{"compound": "TlBe2Pt2", "space_group": "I4/mmm, #139", "method": "DFT-r2SCAN", "net magnetic moment [μB/atom]": 0.00}
{"compound": "ZnSc3N", "space_group": "Pm-3m, #221", "system": "(110) slab", "method": "DFT-r2SCAN", "surface energy [J/m2]": 1.72}
{"compound": "HgTe6", "space_group": "C2, #5", "method": "AMSET without the carriers' screening of phonons (r2SCAN's bands fitted to HSE06's, with spin-orbit coupling)", "Seebeck coefficient with 10¹⁹ electrons per cm³ at 300 K by AMSET [μV/K]": -288, "rate at which polar phonons scatter electrons in the pure crystal at 300 K [per ps]": 30.6, "share of polar phonons in the pure crystal's scattering of electrons at 300 K [%]": 79, "conductivity with 10¹⁹ electrons per cm³ at 300 K by AMSET [S/cm]": 86}
{"compound": "RePbO3F3", "space_group": "R3, #146", "method": "r2SCAN+rVV10", "net magnetic moment [μB/atom]": 0.00}
{"compound": "Fe4CeSb12 skutterudite", "method": "DFT-r2SCAN", "largest atomic moment [μB]": 1.18, "magnetisation [T]": 0.00, "size of the spin polarisation at Fermi level [%]": 100}
{"compound": "Mg10N", "space_group": "R-3m", "method": "phonons alone in PBEsol, at 300 K", "mean free path of electrons at 300 K [nm]": 17.3}
{"compound": "BeOsSi", "space_group": "I4mm, #107", "method": "DFT-r2SCAN", "formation energy [eV/atom]": -0.51}
{"compound": "GeN2S2O8F6", "space_group": "P21/c, #14", "method": "BSE on r2SCAN", "linear dichroism of the N K edge [Mb]": 19.61, "depth of the N K edge's first peak under the conduction band by the Bethe-Salpeter equation [eV]": 7.0}
{"compound": "SnScSe3", "space_group": "P-31m, #162", "system": "(0001) slab", "method": "r2SCAN+rVV10", "ionization energy [eV]": 5.87}
{"compound": "NaAlC2N4", "space_group": "C2/m, #12", "method": "B3LYP", "net magnetic moment [μB/atom]": 0.00}
{"compound": "CoFeGe4", "space_group": "Cmmm, #65", "method": "DFT-r2SCAN", "shear modulus [GPa]": 62, "Young's modulus [GPa]": 157}
{"compound": "RuSc3N", "space_group": "Pm-3m, #221", "method": "DFT-r2SCAN", "formation energy [eV/atom]": -0.97}